r²SCAN gives SrCuHF₆ (P1̄, no. 2) a conduction-band density-of-states effective mass of 17 m_0, a CB effective density of states at 300 K of 1.7e+21 cm⁻³, a m_h* of 9.1 m_0, a hole DOS mass m_dh of 10 m_0, a hole effective density of states (Nv) at 300 K of 8.5e+20 cm⁻³ and an energy separation between the two highest valence bands of 0.08 eV.
r²SCAN+U+rVV10 predicts that RbAg2MnCl8 (P-1) has a conduction-band density-of-states effective mass of 7.0 m_0, a CB effective density of states at 300 K of 4.7e+20 cm⁻³, a spacing of the two lowest conduction bands in the spin channel of the CBM of 0.02 eV, a m_h* of 3.7 m_0, a hole DOS mass m_dh of 7.9 m_0 and a hole effective density of states (Nv) at 300 K of 5.5e+20 cm⁻³.
r²SCAN predicts that TbP₅O₁₄ (P2₁/c, no. 14) has a conduction-band density-of-states effective mass of 0.54 m_0, a CB effective density of states at 300 K of 1e+19 cm⁻³, an energy difference between the first and second conduction bands of 0.57 eV, a m_h* of 27 m_0, a hole DOS mass m_dh of 14 m_0 and a hole effective density of states (Nv) at 300 K of 1.3e+21 cm⁻³.
r²SCAN+U gives ScCoNaCl₆ (P3̄1c, no. 163) a conduction-band density-of-states effective mass of 19 m_0, a CB effective density of states at 300 K of 2.2e+21 cm⁻³, a spacing of the two lowest conduction bands in the spin channel of the CBM of 0.00 eV, an E_CBM(opposite spin) − E_CBM of 0.65 eV, a m_h* of 7.1 m_0 and a hole DOS mass m_dh of 11 m_0.
r²SCAN+rVV10 gives C₂₄H₃₂N₂O₄ (P1̄, no. 2) a conduction-band density-of-states effective mass of 11 m_0, a CB effective density of states at 300 K of 9.1e+20 cm⁻³, an energy difference between the first and second conduction bands of 0.03 eV, a m_h* of 7.1 m_0, a hole DOS mass m_dh of 7.8 m_0 and a hole effective density of states (Nv) at 300 K of 5.5e+20 cm⁻³.
r²SCAN predicts that RbGeIO₆ (P312, no. 149) has a conduction-band density-of-states effective mass of 0.68 m_0, a CB effective density of states at 300 K of 1.4e+19 cm⁻³, an energy difference between the first and second conduction bands of 3.17 eV, a m_h* of 18 m_0, a hole DOS mass m_dh of 33 m_0 and a hole effective density of states (Nv) at 300 K of 4.8e+21 cm⁻³.
r²SCAN+rVV10 gives Cs2NaHoCl6 (Fm-3m) a conduction-band density-of-states effective mass of 3.4 m_0, a CB effective density of states at 300 K of 1.6e+20 cm⁻³, an energy difference between the first and second conduction bands of 0.00 eV, a m_h* of 2.4 m_0, a hole DOS mass m_dh of 8.8 m_0 and a hole effective density of states (Nv) at 300 K of 6.6e+20 cm⁻³.
r²SCAN+rVV10 gives C₁₄H₂₂CoN₄O₁₀ (P1̄, no. 2) a conduction-band density-of-states effective mass of 15 m_0, a CB effective density of states at 300 K of 1.5e+21 cm⁻³, a spacing of the two lowest conduction bands in the spin channel of the CBM of 0.65 eV, an E_CBM(opposite spin) − E_CBM of 0.66 eV, a m_h* of 26 m_0 and a hole DOS mass m_dh of 9.1 m_0.